According to r²SCAN+rVV10 on r²SCAN geometries, an extra Zr atom in hydrogenated amorphous silicon nitride (SiN:H) with 20% H (charge +2, Fermi level at mid-gap, mean over cells' lowest sites) (remark: not checked against measurements; the glass is a bond-switching model) has a dissolution energy relative to bulk Zr of -0.02 eV and a solution energy with a gas-phase Zr atom as reference of -5.98 eV. According to optB86b-vdW on r²SCAN geometries, the point defect Fe_Al in Al1 C1 Ta2 (No. 194) (remark: not checked against measurements) has a Fe impurity formation energy, referenced to bulk Fe and bulk Al of 1.19 eV. At the r²SCAN+rVV10 on rescaled r²SCAN geometries level, S trapped at a vacancy of Si in Si2 Ti1 (No. 63) (lowest in energy of the symmetry-distinct Si sites, S coordination: 8 Si + 4 Ti, incl. vacancy formation relative to elemental Si, H2S reacting to give trapped S and free H2) (remark: not checked against measurements) shows an E_sol (no ZPE) of 0.95 eV and an energy of dissolution (r2SCAN ZPVE included) of 0.85 eV. According to optB86b-vdW on r²SCAN geometries, the point defect Os_Au in Au (No. 225) (remark: not checked against measurements; a moment differs between the k-meshes) has a dissolution energy of Os, referenced to bulk Os of 2.35 eV.